Simulation summary

hexagonal YZn3N3 (space group P6_3/mmc, hexagonal) was studied in DFT (r2SCAN), where its net moment equals 0.00 μB per atom.